Calculated properties

## As2 Be4 Na1 P1 (C2/m)
SevenNet-0 (machine-learned potential) results
shear modulus (Hill average): 23.64 GPa
Young's modulus (Hill average): 62.12 GPa
Poisson's ratio (Hill average): 0.314
longitudinal speed of sound in a polycrystal: 5.155 km/s
transverse speed of sound in a polycrystal: 2.684 km/s
elastic Debye temperature: 361.2 K